First-principles data

At the HSE06 level, the (Ge$_{Al}$–V$_{O}$) defect complex in corundum (Al$_2$O$_3$) (charge 0, spin 1/2, about C1 symmetry, nucleus: O with 3 Al at 1.81 to 1.92 Å, 2.31 Å from the atom with the most spin) shows a ¹⁷O principal hyperfine coupling constant (smallest in magnitude) of -26.4 MHz, an intermediate-magnitude principal value of the ¹⁷O hyperfine tensor of -26.6 MHz, a principal component of A(¹⁷O) with the largest absolute value of -45.6 MHz and a core contribution to the ¹⁷O Fermi contact term of 4.54 MHz.
At the HSE06 level, the (O$_{i}$–O$_{i}$) defect complex in baddeleyite-type HfO$_2$ (charge +1, spin 1/2, about C1 symmetry, nucleus: O with 1 O at 1.37 Å and 3 Hf at 2.21 to 2.82 Å, part of the defect and with the most spin) shows a ¹⁷O principal hyperfine coupling constant (smallest in magnitude) of 58.4 MHz, an intermediate-magnitude principal value of the ¹⁷O hyperfine tensor of 59.7 MHz, a principal component of A(¹⁷O) with the largest absolute value of -259 MHz and a core contribution to the ¹⁷O Fermi contact term of 91.6 MHz.
According to HSE06, S$_{O}$ in alpha-quartz SiO$_2$ (charge +1, spin 1/2, about C1 symmetry, nucleus: O with 2 Si at 1.59 to 1.64 Å, 2.9 Å from the atom with the most spin) has a ¹⁷O principal hyperfine coupling constant (smallest in magnitude) of 2.89 MHz, an intermediate-magnitude principal value of the ¹⁷O hyperfine tensor of 3.06 MHz, a principal component of A(¹⁷O) with the largest absolute value of -11.2 MHz and a core contribution to the ¹⁷O Fermi contact term of 3.67 MHz.
According to HSE06, V$_{Ga}$ in β-Ga$_2$O$_3$ (charge -2, spin 1/2, on the Ga site with 4 O at a mean 1.84 Å, about Cs symmetry, nucleus: O with 4 Ga at 1.87 to 2.10 Å, 2.72 Å from the atom with the most spin, mean of 2 alike) (remark: the state is in doubt) has a ¹⁷O principal hyperfine coupling constant (smallest in magnitude) of 0.64 MHz, an intermediate-magnitude principal value of the ¹⁷O hyperfine tensor of 0.76 MHz, a principal component of A(¹⁷O) with the largest absolute value of -14.1 MHz and a core contribution to the ¹⁷O Fermi contact term of 3.85 MHz.